## monoclinic gallium oxide, interstitial aluminum atom (Al<sub>i</sub>), charge +3
DFT-r2SCAN results
distance from Al to O (the 2 nearest O): 1.79 Å
stretching force constant between Al and O (the 2 nearest O): 12.0 eV/Å²
distance from Al to O (the 3rd nearest O): 1.83 Å
stretching force constant between Al and O (the 3rd nearest O): 8.6 eV/Å²
distance from Al to O (the 4th nearest O): 1.94 Å
stretching force constant between Al and O (the 4th nearest O): 2.5 eV/Å²

## ZnInGaO4 (R3m), interstitial Al, ordered model, charge +3
DFT-PBEsol results
remark: its small supercell probably lowers the symmetry
distance from Al to O (the 4th nearest O): 1.93 Å
stretching force constant between Al and O (the 4th nearest O): 3.1 eV/Å²
distance from Al to O (the 5th nearest O): 2.09 Å
stretching force constant between Al and O (the 5th nearest O): -0.6 eV/Å²
distance from Al to Zn (the nearest Zn): 2.53 Å
stretching force constant between Al and Zn (the nearest Zn): 5.2 eV/Å²